Relaxed structures from a DFT study of MgAl2O4 (Fd-3m); in shear on (111) along [1-10]

They can include metastable forms, forms that only their symmetry keeps from distorting, and reference structures, such as a clean host or a free molecule. Many lattices were held, and may come from another functional.

The crystal (MgAl2O4), relaxed in RPBE with its shear strain held at 43.75% and its other strains free:
{"group": "P-1", "cell": {"a": 5.372, "b": 5.552, "c": 5.725, "alpha": 114.84, "beta": 100.31, "gamma": 105.76}, "sites": [["Al", "1b", 0, 0, 0.5], ["Al", "1d", 0.5, 0, 0], ["Al", "1e", 0.5, 0.5, 0], ["Al", "1f", 0.5, 0, 0.5], ["Mg", "2i", 0.0757, 0.3512, 0.2564], ["O", "2i", 0.2029, 0.77, 0.5487], ["O", "2i", 0.2569, 0.1957, 0.0016], ["O", "2i", 0.2896, 0.7426, 0.075], ["O", "2i", 0.3175, 0.2589, 0.5574]]}

The crystal (MgAl2O4), relaxed in RPBE with its shear strain held at 40.28% and its other strains free:
{"group": "P-1", "cell": {"a": 5.381, "b": 5.557, "c": 5.696, "alpha": 114.74, "beta": 101.9, "gamma": 105.46}, "sites": [["Al", "1b", 0, 0, 0.5], ["Al", "1d", 0.5, 0, 0], ["Al", "1e", 0.5, 0.5, 0], ["Al", "1f", 0.5, 0, 0.5], ["Mg", "2i", 0.0795, 0.3483, 0.2571], ["O", "2i", 0.2066, 0.7697, 0.5472], ["O", "2i", 0.2494, 0.1928, 0.9908], ["O", "2i", 0.2902, 0.7419, 0.0702], ["O", "2i", 0.3166, 0.2584, 0.5533]]}
